Calculated properties

a mean-field microkinetic model on optB88-vdW//rev-vdW-DF2 (worse than guessing on published processes) gives thermal atomic layer deposition of ruthenium on Ru(10-11) with (ethylbenzene)(1,3-butadiene)ruthenium (EBBDRu) as the precursor and N2H4 as the co-reactant (doses: 10 Pa for 2 s then 100 Pa for 10 s, with 5 s purges, PhEt: ethylbenzene) (remark: this model missed its lab check; the precursor already loosens a ligand as it lands; the model has no sink for the precursor's carbon, so any that stays limits growth; no growth of Ru, with solid C favoured; that may be false, as this functional puts deposition too far uphill) a net Ru growth per cycle (100 °C) of 0.00 atoms/nm², a net Ru growth per cycle (200 °C) of 0.00 atoms/nm² and a net Ru growth per cycle (300 °C) of 0.00 atoms/nm².